La2CuPtO6 in C2/m by r2SCAN -> distance to the next valence band of its spin 0.00 eV
Fr3MnO4 in Imm2 by r²SCAN+U+rVV10 -> distance to the next valence band of its spin 0.01 eV
RbCuScBr6 in P1 by r²SCAN+rVV10 -> distance to the next valence band of its spin 0.11 eV
CsAuUTe3 in Cmcm by r²SCAN+rVV10 -> distance to the next valence band of its spin 0.00 eV
SrCoAsO6 in P312 by r²SCAN+U -> distance to the next valence band of its spin 0.18 eV
TcI3Br in P21/m by r²SCAN+rVV10 -> distance to the next valence band of its spin 0.01 eV
Ag2ScO4 in C2/c by r2SCAN -> distance to the next valence band of its spin 0.00 eV
InV(PO4)2 in C2/m by r²SCAN+U -> distance to the next valence band of its spin 0.48 eV
LiAgNiF4 in Imma by r²SCAN+U -> distance to the next valence band of its spin 0.00 eV
Cs4KAg3F12 in I4/mmm by r2SCAN -> distance to the next valence band of its spin 0.00 eV
SrCo(AsO4)(OH) in P2_12_12_1 by r²SCAN+U -> distance to the next valence band of its spin 0.00 eV
Cu2VO5 in Pnnm by r2SCAN -> distance to the next valence band of its spin 0.00 eV